DFT results

- Mg3WO6 (R-3): r2SCAN static dielectric constant 20
- TiP2S6 (Fdd2): r2SCAN and r2SCAN+rVV10 static dielectric constant 10
- Ba2CaTe3 (P-3m1): r2SCAN and r2SCAN+rVV10 static dielectric constant 11
- Al2BiSb (I-42d): r2SCAN and r2SCAN+rVV10 static dielectric constant 13
- K2NiO2 (I4/mmm): r2SCAN+U and HSE06 static dielectric constant 6
- BaCuZn2F8 (P-1): r2SCAN and HSE06 static dielectric constant 7
- tellurium(IV) oxide (TeO2) (C2): r2SCAN static dielectric constant 17; vs experiment: TeO2 (P41212): static permittivity = 23.44 (single crystal)
- Ni3Ti3Te2O16 (Cm): r2SCAN+U and HSE06 static dielectric constant 18